cubic EuAgMgCa (#216) | PET-OMat-S (machine-learned potential) (remark: not the ground state) | min. optical phonon freq. at Γ (imag. as negative): 58.98 cm-1
trigonal PtZrTiS₆ (#156) | rVV10 | min. optical phonon freq. at Γ (imag. as negative): 17.39 cm-1
cubic Pb₅Sn₃Rh₄ (#215), -1.2% [110] uniaxial strain | DFT-PBEsol | min. optical phonon freq. at Γ (imag. as negative): 48.21 cm-1
cubic IrRbAgKH₆ (#216) | DFT-HSE06 | min. optical phonon freq. at Γ (imag. as negative): -398.6 cm-1
orthorhombic potassium calcium bromide (KCaBr₃) (#63), -2.25% (001) biaxial strain, out-of-plane dimension fixed | DFT-HSE06 | min. optical phonon freq. at Γ (imag. as negative): 40.37 cm-1
hcp titanium, biaxially strained by -1.2% in the (10-10) plane | AM05 | min. optical phonon freq. at Γ (imag. as negative): 126.2 cm-1
Mo3S3Se2Te (Cm), +0.75% biaxial strain in the (001) plane | r2SCAN+D3(BJ) | min. optical phonon freq. at Γ (imag. as negative): 95.14 cm-1
trigonal Ti₃SSe₅ (#156) | rVV10 | min. optical phonon freq. at Γ (imag. as negative): 24.70 cm-1
monoclinic TiZrTe₄ (#12), +1.2% [100] uniaxial strain | r2SCAN+D3(BJ) | min. optical phonon freq. at Γ (imag. as negative): 55.01 cm-1
Fe4Co5 (I4/mmm), on the lattice of Fe4Pd5 | DFT-PBEsol | min. optical phonon freq. at Γ (imag. as negative): 92.90 cm-1
rhombohedral Hg₃CdS₂Te₂ (#160) | DFT-PBEsol | min. optical phonon freq. at Γ (imag. as negative): 18.28 cm-1
rhombohedral Pd₃Se₂ (#155), at a pressure of 7.5 GPa | DFT-r2SCAN | min. optical phonon freq. at Γ (imag. as negative): 127.4 cm-1
tetragonal Ga₄BAs₅ (#119), -1% [100] uniaxial strain | DFT-PBEsol | min. optical phonon freq. at Γ (imag. as negative): 58.52 cm-1
SrMoAsO6 (P312) | DFT-HSE06 | min. optical phonon freq. at Γ (imag. as negative): 112.1 cm-1
cubic Ir₇Fe (#225) | SevenNet-l3i5 (machine-learned potential) (remark: not the ground state) | min. optical phonon freq. at Γ (imag. as negative): 67.10 cm-1
tetragonal ZnZr₂ScN (#123) | DFT-PBEsol | min. optical phonon freq. at Γ (imag. as negative): 130.8 cm-1